Computed values

Cs₃NaMn₂Cl₉ [P3̄m1] by r2SCAN+U+rVV10 -> mean Bader charge (Cs) 0.87 e, mean Bader charge (Na) 0.88 e, mean Bader charge (Mn) 1.54 e, mean Bader charge (Cl) -0.73 e
UIr₂Si₂ [P4/nmm] by r²SCAN -> mean Bader charge (U) 1.72 e, mean Bader charge (Ir) -1.90 e, mean Bader charge (Si) 1.04 e